First-principles data

crystal & symmetry & system & theory & result \\
\hline
Rb5AlO4 & P21/c & - & HSE & calculated band-gap energy 2.9 eV \\
C2O2Ti3 & R-3m & spin-orbit: if heavy & r²SCAN & r2SCAN resistivity of a square wire of width 8 nm at 300 K, including any spin-orbit correction 78.9 μΩ·cm \\